Ti₃TeO₈ (P1) / r²SCAN / mean Ti Bader volume: 8.6 Å³ / mean Te Bader volume: 19.9 Å³ / mean O Bader volume: 19.5 Å³
AlZn₂Pt₂PdHf₃ (Amm2) / r²SCAN / plasma frequency: 3.86 eV / root-mean-square Fermi velocity: 4.82 ×10⁵ m/s / interconnect figure of merit ρλ: 16.8 ×10⁻¹⁶ Ω m² / minimum unscreened plasma frequency: 2.05 eV / largest intraband plasma frequency: 5.79 eV / ρλ product along the best axis: 7.97 ×10⁻¹⁶ Ω m²
GaTaO4 (Pnc2) / r²SCAN / mean atoms-in-molecules (AIM) charge on Ga: 2.05 e / mean atoms-in-molecules (AIM) charge on Ta: 3.04 e / mean atoms-in-molecules (AIM) charge on O: -1.27 e
SnZnCsBr₅ (C2/c) / r²SCAN+rVV10 / Sn 5p orbital occupancy per atom: 1.4 / Br 4p orbital occupancy per atom: 5.5 / occupied Br 4p band centre relative to the VBM: -2.44 eV
KAcC₂N₄ (I422) / r²SCAN shifted to the HSE06 gap / ordinary index no at 589 nm (E ⊥ c): 2.11 / refractive index nc at 589 nm: 1.81
Ba3Rh(CN)3 (P63/m) / r²SCAN + spin-orbit coupling / valence-band spin splitting: 0.00 meV / spin-splitting parameter α of the valence band: 0.00 eV Å / magnitude of the conduction-band spin splitting: 0.00 meV / spin-splitting parameter α of the conduction band: 0.00 eV Å
BaSrPb2Br8 (Pmmm) / r²SCAN+rVV10 / effective electron mass in the c direction: 0.30 m_0 / electron effective mass along [100]: 0.30 m_0 / electron effective mass along b: 0.98 m_0
MnInTiSe3 (P21/m) / r²SCAN / electron effective mass along [100]: 0.81 m_0 / electron effective mass along b: 5.5 m_0 / me* (⊥ ab): 12 m_0